Simulation summary

| Formula | Symmetry | Method | net spin moment [μB per atom] |
|---|---|---|---|
| AgSeS | Pmn2_1, #31 | DFT-PBEsol | 0.00 |
| CuAsTe | Pnma | DFT-r2SCAN | 0.00 |
| Cu2SeS | P-4m2, #115 | DFT-r2SCAN | 0.00 |
| orthorhombic TiNiSi | - | DFT-PBE | 0.00 |
| intermetallic PdIn3 | P4/mmm, #123 | DFT-r2SCAN | 0.00 |
| NaZnSb | Pnma | DFT-r2SCAN | 0.00 |
| intermetallic Ti2NbIn | Fm-3m, #225 | DFT-r2SCAN | 0.00 |
| BaLaAu2Sb2 | P-3m1 | DFT-PBEsol | 0.00 |
| TeI2Br | P-42_1m, #113 | r2SCAN+D4 | 0.00 |
| LiLaMgNiIn2 | Cmcm, #63 | DFT-PBE | 0.00 |
| calcium lead titanium oxide (CaPbTi2O6) | R3, #146 | r2SCAN+rVV10 | 0.00 |
| NiFeP2S2 | P2_1/c, #14 | DFT-r2SCAN | 0.00 |